First-principles data

Formula, Space group, Case, Method, Remark, Result
BaDy2NiO5(100) slab, "Immm, No. 71", t_film = 5.6 Å, MACE-MPA-0 (machine-learned potential), -, specific surface energy 1.39 J m-2
Y2CoPtC, P4/mmm, -, r2SCAN, -, cell parameter a 4.954 angstrom; c 3.566 angstrom
BaRhPtIn2(100) slab, "P4/nmm, No. 129", t_film = 4.6 Å, r2SCAN, -, mean nearest-neighbour distance 2.686 angstrom; film thickness (nucleus to nucleus) 2.826 angstrom; closest atom–atom distance 2.621 angstrom
Li5CuO4, "P-1, No. 2", -, PBEsol, -, mean atomic volume 8.8 Å³ per atom
GaSb, -, "V_{Sb}×, 32-site supercell", PBEsol, -, average displacement of first-nearest-neighbor atoms away from the defect site -0.363 angstrom; maximum host-atom displacement 0.363 angstrom
InGa5As3Sb3, "P1, No. 1", "Zn_{Ga} (site 4 of 5), sublattice concentration 1/20", SOGGA, -, calculated energy separation between the highest filled and lowest empty states 0.000 eV
Lu6IrO12, "R-3, No. 148", -, PBEsol, doubtful, m_e* 1.41 m0
β-WSi2, -, "Ir_{W}, sublattice concentration 1/9", HSE06, -, calculated energy separation between the highest filled and lowest empty states 0.000 eV
CaAuGa6, "P4/mmm, No. 123", "Li_{Au}, sublattice concentration 1/4", MACE-MPA-0 (machine-learned potential), -, substitution energy E_sub 0.59 eV
BaSr3Se3Te, "Pmmm, No. 47", -, PBEsol, -, θ_D^el 235.0 K
Nb2CrRu, "P4/mmm, No. 123", -, PBEsol, -, θ_D^el 418.1 K
VNi8(100) slab, "I4/mmm, No. 139", t_film = 11.1 Å, MACE-MPA-0 (machine-learned potential), -, specific surface energy 2.75 J m-2